Q: What does HSE give for a Si-for-As substitution in As2O8SrZr (space group C2/m) (substituted fraction x = 1/6)?
A: The a-axis length is 8.659 angstrom, the b-axis lattice constant is 5.580 angstrom, the unit-cell edge length c is 7.542 angstrom, the mean distance between the dopant and its 4 nearest neighbours is 1.631 angstrom and the lattice volume change on a per-atom basis is -0.423 %.

Task: estimate the r²SCAN+rVV10 result for the (010) surface of GaNi4Ta (space group C2/m) (d_slab = 7.8 Å).
Answer: work function φ 4.70 eV

Task: estimate the HSE result for MgPtRhSc (space group P-42m).
Answer: formation energy from the elements -1.12 eV per atom

Task: estimate the HSE result for a neutral Ga vacancy (9-fold site) in BaMg6Ga4 (space group P-6m2) (33-atom cell, from the pure elements) (remark: doubtful: it includes the strain energy of another functional's geometry).
Answer: defect formation enthalpy ΔHf 1.47 eV

Task: estimate the vdW-DF-C09 result for a Se-for-S substitution (site 1 of 3) in a sheet of FeNb2S6 (substituted fraction x = 1/18).
Answer: work function φ 5.76 eV

Task: estimate the r²SCAN result for a neutral missing Sc atom (site 1 of 4) in Al2HfSc9 (space group P4/mmm) (24-atom supercell, elemental reference states).
Answer: defect formation enthalpy ΔHf 2.50 eV

Q: What does r²SCAN give for a Rh-for-vanadium substitution in paramontroseite vanadium dioxide (substituted fraction x = 1/8)?
A: The a-axis length is 9.281 angstrom, the b-axis lattice constant is 2.861 angstrom, the unit-cell edge length c is 4.807 angstrom, the mean distance between the dopant and its 6 nearest neighbours is 2.005 angstrom and the lattice volume change on a per-atom basis is 0.814 %.

Task: estimate the r²SCAN result for the (100) surface of LaPPd2Sb (space group P4/nmm) (d_slab = 4.5 Å).
Answer: DOS near EF (about ±0.2 eV) 0.506 states/eV per atom

Task: estimate the GGA-PBEsol result for a neutral Ga-on-As antisite (site 3 of 3) in Al5As3GaP3 (space group Pm) (24-atom supercell, elemental reference states) (remark: doubtful).
Answer: defect formation enthalpy ΔHf 2.77 eV

Q: What does r²SCAN+SOC give for a Ga-for-Si substitution (site 4 of 8) in CGe7Si8 (space group Pm) (Ga doping level: 6.25%)?
A: The DOS near EF (about ±0.4 eV) is 0.125 states/eV per atom.

Q: What does GGA-PBEsol give for a neutral missing As atom (next to 3 Ga and 1 In) in As3Ga3In2Sb2 (space group Cm) (30-atom simulation cell)?
A: The computed energy gap between occupied and unoccupied states is 0.000 eV.

Task: estimate the HSE result for CsTe2Ti (space group C2/c).
Answer: V/N 43.3 Å3/atom